[r2SCAN] vanadium nickel germanide (VNi₆Ge) (P4/mmm, No. 123), (113) slab, without spin polarization: work function = 4.86 eV
[r2SCAN] Ca₁₆TiSi₇O₃₂ (P1, No. 1): theoretical band gap = 5.13 eV